{"compound": "monoclinic NiCuCo3", "space_group": "Cm, monoclinic", "method": "DFT (PBEsol)", "Co4Ni–Cu4Ni mixing energy (I4/m endmembers as reference) [meV/atom]": 69.46, "VRH Poisson's ratio": 0.299, "vL (polycrystal) [km/s]": 6.177, "aggregate shear-wave velocity VS [km/s]": 3.307, "Debye temperature from elastic wave velocities [K]": 500.8}